| Crystal | Symmetry | System | Theory | Remark | Result | observed |
|---|---|---|---|---|---|---|
| PdRh2(100) surface | #139 | film thickness 8.1 Å | DFT (r2SCAN) | - | vacuum work function 4.62 eV | - |
| CoPt2Ni4 | - | (100) film, about 8 Å thick (on the ordered crystal's own axes), with Fe for the outermost Pt | DFT (r2SCAN) | - | computed bandgap 0.00 eV | - |
| In3PtIr2Mg3 | #189 | - | DFT-PBEsol | without LO-TO splitting | highest phonon wavenumber at q = 0 (without LO–TO splitting) 318 1/cm | - |
| rocksalt MgSe | #225 | - | AM05 | - | computed maximum gap around the Fermi energy 1.894 eV; computed energy of the lowest unoccupied state relative to the highest occupied state 1.894 eV | MgSe (zinc blende, F-43m): band gap = 4.05 eV (300 K) |